First-principles data

formula & space group & system & method & remark & result & experiment \\
\hline
Al$_3$GaSb$_4$ & P$\bar{4}$3m, cubic & - & PET-MAD-S 1.6 (machine-learned potential) & - & volume 29 Å³/atom & - \\
beta-sodium disulfide & P6$_3$/mmc, hexagonal & (11$\bar{2}$0) face, slab thickness = 8.9 Å & DFT (PBE) & - & electron affinity 2.3 eV & - \\
MoRu3 & P63/mmc & (0001) surface, 8.6 Å film & DFT (PBE) & - & work function 4.7 eV & - \\
CoNi2Si6 & Immm & - & PET-OMat-S (machine-learned potential) & - & volume 13 Å³/atom & - \\
GaTa4Se8 & F-43m & neutral Se vacancy (4-fold site), 26-atom cell & LAK & doubtful & density of states within about 0.4 eV of the Fermi level 0.297 states/eV per atom & - \\
MoSi$_4$W & C2/m, monoclinic & neutral vacancy on the molybdenum sublattice (VMo), 36-site supercell, all Δμ = 0 relative to the elemental phases & PET-OMAD-S (machine-learned potential) & - & formation energy 3.9 eV & - \\
GeSi$_3$ & P2$_1$/m, monoclinic & neutral native silicon interstitial (Si$_{\mathrm{i}}$), 32-atom simulation cell, Ge-rich chemical potentials & DFT (PBEsol) & doubtful: it includes the strain energy of another functional's geometry & formation energy 2.6 eV & - \\
CoPdSi$_2$ & P2$_1$, monoclinic & - & MACE-MPA-0 (machine-learned potential) & without LO-TO splitting & highest zone-center phonon frequency 363 cm-1 & - \\
BiTaTe$_4$ & Pmn2$_1$, orthorhombic & (100) face, slab thickness = 7.8 Å & PW91 & - & calculated band gap 0.5 eV & - \\
rocksalt calcium selenide & - & - & r2SCAN meta-GGA & - & longitudinal speed of sound in a polycrystal 5.168 km/s; transverse speed of sound in a polycrystal 3.127 km/s; elastic Debye temperature 346.3 K & - \\
MoS$_4$V & P$\bar{6}$m2, hexagonal & neutral native vanadium interstitial, 24-site supercell, all Δμ = 0 relative to the elemental phases & PET-OMat-S (machine-learned potential) & doubtful: it includes the strain energy of another functional's geometry & formation energy -0.1 eV & - \\
L12 MnZn$_3$ & - & - & DFT (PBE) & not the ground state & density of states within about 0.4 eV of the Fermi level 0.570 states/eV per atom; spin polarisation near the Fermi level -30.85 %; largest spin moment on one atom 3.001 μB & MnZn3 (α): ordered moment = 2.5 μB (for Mn, neutron diffraction) \\
Br$_3$Cl$_3$Ti$_2$ & - & ruthenium-on-titanium substitution (RuTi) in a sheet, site fraction 1/8 & DFT (PBE) & - & lattice constant a 6.253 Å; height between the outermost atoms 3.221 Å; mean distance from the doped site to its 6 nearest neighbours 2.469 Å; change in area per atom -2.229 % & - \\
Cs$_6$F$_2$STe & Fm$\bar{3}$m, cubic & - & DFT (PBE) & - & bulk modulus 16 GPa & - \\
γ-CuI & F-43m & (110) surface, 6.3 Å film & DFT (PBEsol) & - & ionization energy 4.8 eV & CuI (F-43m): ionisation energy = 6 eV (photoemission threshold) \\
A-type yttria & - & (11$\bar{2}$0) face, slab thickness = 11.0 Å & MACE-MPA-0 (machine-learned potential) & - & surface energy 1.4 J/m2 & Y2O3 (cubic, Ia-3): mean surface energy = 1.66 J/m² (surface enthalpy) \\